| crystal | space group | functional | result |
|---|---|---|---|
| HfZr₂TiN₄ | #12 | PET-OMat-S (machine-learned potential) | volume 11.4 Å³/atom |
| PdNi₂ | #164 | EAM (force field) | lowest optical phonon at the zone centre (negative if imaginary) 83.86 cm⁻¹ |
| LiBiO₃ | #15 | DFT-LDA | mean electron effective mass 0.36 m_e |
| FeMoPBi | #6 | r2SCAN meta-GGA | density of states within about 0.2 eV of the Fermi level 0.778 states/eV per atom; spin polarisation near the Fermi level -10.85 %; largest spin moment on one atom 2.192 μB |